Formula & Symmetry & Case & Method & Workfunction [eV] \\
\hline
hexagonal NbTaN$_{2}$ & P-6m2, hexagonal & (11-20) surface plane, thickness t = 8.9 Å & DFT-PBE & 4.27 \\
MnP-type PdSi & - & (010) surface plane, thickness t = 6.9 Å & DFT-r2SCAN & 4.69 \\